Task: estimate the r²SCAN+rVV10 result for an unsupported 8-cation-layer HfO₂ (011) slab cleaved from the monoclinic P21/c phase (3 HCl adsorbed on each surface per 37 Å² cell) (remark: not checked against measurements).
Answer: surface stress along the 5.09 Å cell edge (tensile positive) -1.90 N/m, surface stress τ transverse to the 5.09 Å unit-cell edge (τ > 0 tensile) -0.37 N/m and absolute value of the shear surface stress τxy with x parallel to the 5.09 Å lattice vector 0.37 N/m